| Crystal | Space group | System | Functional | Result | experiment |
|---|---|---|---|---|---|
| monoclinic FePtSe₄ | P2₁/c | - | PET-OMat-S (machine-learned potential) | shear modulus (Hill average) 55.98 GPa; Young's modulus (Hill average) 142.9 GPa; Poisson's ratio (Hill average) 0.276; longitudinal speed of sound in a polycrystal 4.581 km/s; transverse speed of sound in a polycrystal 2.547 km/s; elastic Debye temperature 321.2 K | - |
| tetragonal Ce₂NNiZn | P4/mmm | - | MACE-MPA-0 (machine-learned potential) | shear modulus (Hill average) 26.81 GPa; Young's modulus (Hill average) 72.94 GPa; elastic constant C11 162.3 GPa; elastic constant C12 54.66 GPa; elastic constant C13 54.15 GPa; elastic constant C33 134.3 GPa | - |
| cubic B₆La | Pm3̄m | lattice fixed to that of CaB₆ | PET-OMat-S (machine-learned potential) | shear modulus (Hill average) 122.6 GPa; Young's modulus (Hill average) 297.4 GPa; elastic constant C11 463.7 GPa; elastic constant C12 27.59 GPa; elastic constant C44 81.66 GPa; Poisson's ratio (Hill average) 0.213 | unstrained B6La (Pm-3m): Young's modulus 400 GPa, C11 453.3 GPa (single crystal, 300 K, sound velocity), C12 18 GPa (single crystal, 200 K, ultrasonic), C44 84 GPa (single crystal, 200 K, ultrasonic), Poisson's ratio 0.2 |
| C15 Co₂Hf | Fd3̄m | - | PET-OMat-S (machine-learned potential) | shear modulus (Hill average) 72.08 GPa; Young's modulus (Hill average) 189.3 GPa; elastic constant C11 251.2 GPa; elastic constant C12 128.1 GPa; elastic constant C44 80.11 GPa; Poisson's ratio (Hill average) 0.313 | C11 256 GPa |